Calculated properties

DFT-PBE predicts that AlGaN2 (space group P3m1, no. 156) (P3m1-ordered, unlike-pair fraction 38%) has an energy difference ΔE with respect to the P3m1 arrangement having 25% dissimilar-atom pairs of 0.550 meV per atom.